* LaCo2PaO6 (space group R-3): r2SCAN+U spacing between the uppermost valence band and the next one of like spin 0.00 eV
* Th2CP (space group R-3m): r2SCAN Th 6d PDOS per atom integrated over occupied states 2.5, Th 5f PDOS per atom integrated over occupied states 0.5, mean energy of the filled thorium 5f states measured from the Fermi level -1.89 eV, C 2p PDOS per atom integrated over occupied states 3.2, mean energy of the filled carbon 2p states measured from the Fermi level -1.86 eV, P 3p PDOS per atom integrated over occupied states 3.7
* ZrVIr (space group Amm2): r2SCAN average net Bader charge per Zr atom 1.46 e, average net Bader charge per V atom 0.27 e, average net Bader charge per Ir atom -1.74 e
* Sr2Cu6Ge2P3 (space group I4/mmm): r2SCAN ε″ (interband, 3 eV) 10, ε″ (interband, 5 eV) 8.4
* ordered Ta0.5Nb0.5Al3 (space group P4/mmm): r2SCAN R(450 nm) 55 %, R(550 nm) 52 %, R(633 nm) 55 %, R(650 nm) 55 %
* Ca4H5Si3B5O20 (space group P1): r2SCAN H–O nearest-neighbor distance 0.97 Å, B–O nearest-neighbor distance 1.45 Å, Si–O nearest-neighbor distance 1.57 Å, Ca–O nearest-neighbor distance 2.24 Å
* Cs2Cu3InF12 (space group C2/m): r2SCAN formation enthalpy -2.4 eV per atom
* SrNiTeO6 (space group P312): r2SCAN+U hole effective mass in the ab plane 8.1 m_0, effective hole mass along the crystallographic c axis 4.7 m_0